{"formula": "MgZn4O5", "sg": "Cm", "xc": "AM05", "remark": "doubtful: it includes the strain energy of another functional's geometry", "enthalpy of formation [eV atom⁻¹]": -1.64}
{"formula": "Mn₃TlTe₃", "sg": "P6₃/m, hexagonal", "xc": "DFT (LDA)", "enthalpy of formation [eV atom⁻¹]": -0.10}